Calculated properties

compound, space group, experiment, theory, remark, result
AlGaO3, Pna2_1, -, r2SCAN meta-GGA, -, E_form -2.67 eV per atom
LaPd2Si2, I4/mmm, -, r2SCAN meta-GGA, -, root-mean-square displacement of La along one axis at 0 K 0.034 Å; root-mean-square displacement of Pd along one axis at 0 K 0.040 Å; root-mean-square displacement of Si along one axis at 0 K 0.050 Å
N2SiZr4, Cmcm, -, r2SCAN meta-GGA, -, u_rms(Zr) along a at 298 K 0.059 Å; rms vibrational amplitude of Zr in the b direction at 298 K 0.060 Å; √⟨u_c²⟩ of Zr at 298 K 0.061 Å; u_rms(Si) along a at 298 K 0.061 Å; rms vibrational amplitude of Si in the b direction at 298 K 0.071 Å; √⟨u_c²⟩ of Si at 298 K 0.077 Å
Cd3BeO4, Pmn21, -, r2SCAN meta-GGA, without LO-TO splitting, maximum zone-center phonon frequency (no LO-TO splitting) 711 1/cm
BaMg2O7Si2, C2/c, -, r2SCAN meta-GGA, -, root-mean-square displacement of Ba along one axis at 0 K 0.039 Å; root-mean-square displacement of Mg along one axis at 0 K 0.052 Å; root-mean-square displacement of Si along one axis at 0 K 0.042 Å; root-mean-square displacement of O along one axis at 0 K 0.059 Å
Ba2Ca2P2Se, I4/mmm, -, r2SCAN+rVV10, -, average volume per atom 32.7 A^3/atom
wurtzite CdSe, P63mc, static permittivity = 9.7, r2SCAN and r2SCAN+rVV10, -, ε_s 9.6
N11Si6Y3, P4bm, -, r2SCAN meta-GGA, signs depend on the cell's orientation, frequency-doubling coefficient d31 3.57 pm/V; frequency-doubling coefficient d33 -1.76 pm/V